Simulation summary

- monoclinic Ta3SbO10 [#6]: PET-OMAD-S+D3(BJ) (machine-learned potential) (remark: without LO-TO splitting) top zone-centre optical mode 902 1/cm
- monoclinic HfTiC2 [#12], +3.6% (100) biaxial strain, out-of-plane dimension fixed: PBEsol electronic density of states near the Fermi level (within about 0.2 eV) 0.156 states/eV per atom, strain energy E_s 50.95 meV atom⁻¹, half-trace of the in-plane stress tensor (compression negative) 19.04 GPa
- monoclinic PbSi2Ge3 [#8]: PBEsol volume 24.3 Å3/atom
- monoclinic Na6LiAgS4 [#12]: PBE computed E_g^dir 2.496 eV